Calculated properties

O on N's site with added H near the interface of Al2O3 on GaN(0001), d = 0.9 Å into GaN, interface 1: Ga-polar GaN(0001)/Al₂O₃ by HSE06 (remark: one site in one model) -> integrated spin density in charge state 0 0.00 μ_B
an N vacancy near the interface of SiO2 on Si3N4 (model 2), 2.2 Å into the amorphous Si3N4 from interface 2, at a site bonded to 3 Si by HSE06 (remark: one site in one model) -> integrated spin density in charge state +2 1 μ_B, shortest Si-Si distance across the vacancy in charge state +2 3.35 angstrom, Hirshfeld spin moment of the Si atom carrying the most spin, charge state +2 0.24 μ_B
W on Ga's site with added H near the interface of amorphous HfO2 on amorphous InGaZnO4, 6.1 Å into the amorphous InGaZnO4 from interface 1 by HSE06 (remark: one site in one model) -> integrated spin density in charge state +2 0.00 μ_B
interfacial In dangling bond backed by two P and one O, with Cl added, in HfO₂ on In-terminated InP(001), interface 2: InP(001)/HfO₂, lower InP face, cation termination, 1.0 Å into InP by HSE06 (remark: one site in one model; the passivant also bonds to other atoms) -> integrated spin density in charge state 0 0.00 μ_B, distance from the Cl atom to its nearest bonded neighbor, In, in the 0 charge state 2.857 angstrom, IAO charge of the Cl atom, charge state 0 -0.40 e